DFT results

[r2SCAN+rVV10] short-circuited TiN(111)/Al0.67Sc0.33N(0001)/TiN(111) capacitor with a wurtzite film and Ti-terminated electrodes, 8 cation planes thick, ordered alloy with zigzag chains of the rarer cation, rock-salt TiN strained to fit the film, abrupt single-domain model, polarized from bottom to top, with one added H atom in the layer of cation plane 4 from the bottom, one per 55 Å², neutral cell, planes counted from the interface that the polarization points away from (remark: not checked against measurements; the electrode is strained by up to 5.6%): band shift ΔE in cation layer 1 (defective minus pristine, Fermi levels aligned) = -0.11 eV, band shift ΔE in cation layer 2 (defective minus pristine, Fermi levels aligned) = -0.36 eV, band shift ΔE in cation layer 3 (defective minus pristine, Fermi levels aligned) = -0.56 eV, band shift ΔE in cation layer 4 (defective minus pristine, Fermi levels aligned) = -0.90 eV, band shift ΔE in cation layer 5 (defective minus pristine, Fermi levels aligned) = -0.64 eV, band shift ΔE in cation layer 6 (defective minus pristine, Fermi levels aligned) = -0.47 eV
[r2SCAN+rVV10] zero-bias MIM junction of FE Hf0.5Zr0.5O2(001) (Pca2_1) with Nb(110) on both sides, 8 cation planes thick, ordered alloy, bcc Nb strained to fit the film, abrupt single-domain model, polarization counted from cubic fluorite, polarized from bottom to top, with one O moved from the film's outermost layer into the electrode at the top interface, one per 79 Å², neutral cell, planes counted from the interface that the polarization points away from (remark: not checked against measurements): band shift ΔE in cation layer 1 (defective minus pristine, Fermi levels aligned) = 0.01 eV, band shift ΔE in cation layer 2 (defective minus pristine, Fermi levels aligned) = 0.00 eV, band shift ΔE in cation layer 3 (defective minus pristine, Fermi levels aligned) = 0.00 eV, band shift ΔE in cation layer 4 (defective minus pristine, Fermi levels aligned) = 0.00 eV, band shift ΔE in cation layer 5 (defective minus pristine, Fermi levels aligned) = -0.01 eV, band shift ΔE in cation layer 6 (defective minus pristine, Fermi levels aligned) = -0.01 eV